{"formula": "α-cristobalite SiO2(101) with 4.9 single silanols per nm²", "case": "band of the Si-O stretch of OH bonded to Si (the lower in wavenumber of 2 such; 2 modes per cell) at the reacting site after the step O-Ru(C5H5)* + HCOOH → O-Ru(O2CH)* + CpH (earlier: RuCp2 binds at O-H and loses Cp as CpH), 1.6 nm² cell", "xc": "r2SCAN+rVV10", "remark": "the product may have lower forms", "average interatomic distance in the bonds that stretch [Å]": 1.628, "bond-parallel Cartesian force constant k∥ between the two bonded atoms [eV/Å²]": 26.2, "portion of the band attributable to the stated motion [%]": 76}